First-principles data

CCSD(T)//PBE0-D3(BJ) run on gas-phase reaction Mg(vinyl)2 → MgH(vinyl) + C2H2 (remark: not checked against measurements) finished: reaction enthalpy ΔHr at T = 298 K = 157.4 kJ/mol
r2SCAN+rVV10 run on hydroxylated monoclinic HfO2(-111), with 2.3 terminal OH and 2.3 bridging OH per nm², C atom (bonded to 3 H and C) of intact adsorbed EtSH, coverage 0.76 per nm² finished: r(C-H) = 1.09 Å, bond distance R(C–C) = 1.52 Å, z coordinate relative to the highest non-hydrogen atom of the slab without adsorbate = 2.1 Å
HSE06 on r2SCAN geometries run on amorphous mixed oxide of indium, gallium and zinc in the atomic proportions 4:2:3, In atom (bonded to 5 O; 2.78 Å from the defect) at interstitial H (charge -1; as H on metal; nearest metals In at 1.8 Å, Zn at 2.3 Å, In at 2.8 Å, Zn at 3.0 Å and Zn at 3.1 Å) (remark: such values missed their lab check, which had only other elements; a learned potential made the glass; usually not the lowest form at this charge) finished: ¹¹⁵In quadrupolar coupling constant C_Q = 124 MHz
LDA run on rutile TiO2 codoped with 1 Al_Ti and 1 Ta_Ti per 8 f.u., lowest-energy configuration found, (110) film epitaxially strained to RuO2, space group Cm, axes of the ideal rutile cell with a ≤ b (remark: not checked against measurements; for one orientation of the dopants; undoped rutile TiO2 comes out much too soft; includes local shifts around the defects) finished: average polar shift of Ti in the a direction = 0.042 Å, mean polar off-centring of titanium along the b axis = 0.042 Å, mean polar displacement Δ_Ti along c = 0.066 Å